Computed values

Crystal	Space group	Case	Theory	Remark	Result
Ni (nickel)	-	(001) facet, slab thickness = 12.1 Å	PBEsol	-	density of states within about 0.2 eV of the Fermi level 1.653 states/eV per atom; spin polarisation near the Fermi level -79.76 %; largest spin moment on one atom 0.772 μB
AlMg	P2/m	(001) facet, slab thickness = 22.7 Å	PBEsol	-	density of states within about 0.2 eV of the Fermi level 0.413 states/eV per atom
Ru3Ta	Pm-3m	(111) facet, slab thickness = 6.7 Å	PBEsol	-	density of states within about 0.2 eV of the Fermi level 1.197 states/eV per atom
YSc2N3	P-3m1	(10-10) facet, slab thickness = 11.3 Å	PBEsol	-	density of states within about 0.2 eV of the Fermi level 0.299 states/eV per atom
B2 ruthenium monoaluminide	Pm-3m	(110) facet, slab thickness = 12.6 Å	revPBE	-	density of states within about 0.2 eV of the Fermi level 0.935 states/eV per atom
NiCu2	-	(010) film, about 7 Å thick	PBEsol+SOC	doubtful	density of states within about 0.2 eV of the Fermi level 0.778 states/eV per atom
Ag	-	(10-10) film, about 7 Å thick, with Au for the outermost Ag	WC	doubtful	density of states within about 0.2 eV of the Fermi level 0.256 states/eV per atom
D023 ZrAl3	I4/mmm	(100) surface, 8.0 Å film	r2SCAN	-	density of states within about 0.2 eV of the Fermi level 0.493 states/eV per atom
Pt2Mo-type Ni2V	-	-	PBE	-	density of states within about 0.2 eV of the Fermi level 0.902 states/eV per atom; mean Fermi velocity 3.347 10⁵ m/s
VSe2 (vanadium(IV) selenide)	P-3m1	ultrathin sheet, thickness of 2 layers	vdW-DF	-	density of states within about 0.2 eV of the Fermi level 0.982 states/eV per atom
FeSi-type chromium monosilicide	-	(001) facet, slab thickness = 9.1 Å	PBE	doubtful	density of states within about 0.2 eV of the Fermi level 1.000 states/eV per atom
AgAl3	P-6m2	(11-20) surface, 7.2 Å film	PBEsol	doubtful	density of states within about 0.2 eV of the Fermi level 0.449 states/eV per atom
NbZrC2	R-3m	(11-20) facet, slab thickness = 8.1 Å	PBE	-	density of states within about 0.2 eV of the Fermi level 0.299 states/eV per atom
Mn3VO8	R-3m	ultrathin sheet, thickness of 2 layers	PBE	-	density of states within about 0.2 eV of the Fermi level 0.285 states/eV per atom; spin polarisation near the Fermi level 64.60 %; largest spin moment on one atom 2.841 μB
MnV2	P-3m1	(0001) facet, slab thickness = 10.4 Å	LDA	doubtful	density of states within about 0.2 eV of the Fermi level 1.037 states/eV per atom
Co2Fe	P-3m1	-	LDA	-	density of states within about 0.2 eV of the Fermi level 1.256 states/eV per atom; mean Fermi velocity 2.653 10⁵ m/s; spin polarisation near the Fermi level -44.06 %; largest spin moment on one atom 2.271 μB
InMn2B2	Cmmm	-	rev-vdW-DF2	-	density of states within about 0.2 eV of the Fermi level 0.694 states/eV per atom
TaNbN2	P-3m1	-	PBEsol	-	density of states within about 0.2 eV of the Fermi level 0.286 states/eV per atom; mean Fermi velocity 4.374 10⁵ m/s
Zr2HfN3	P-3m1	(10-10) facet, slab thickness = 5.6 Å	r2SCAN	-	density of states within about 0.2 eV of the Fermi level 0.397 states/eV per atom
SnPd2Ge	Pmn21	-	LDA	-	density of states within about 0.2 eV of the Fermi level 0.229 states/eV per atom
beta-brass (ZnCu)	-	(110) facet, slab thickness = 18.8 Å	revPBE+D3(BJ)	-	density of states within about 0.2 eV of the Fermi level 0.277 states/eV per atom
In4Au	C2/m	(100) facet, slab thickness = 12.3 Å	PBEsol	-	density of states within about 0.2 eV of the Fermi level 0.473 states/eV per atom
NiPtGe2	Pmc21	(010) facet, slab thickness = 18.2 Å	PBEsol	-	density of states within about 0.2 eV of the Fermi level 0.448 states/eV per atom
rutile VO2	P42/mnm	(100) surface, 4.5 Å film	r2SCAN	-	density of states within about 0.2 eV of the Fermi level 0.953 states/eV per atom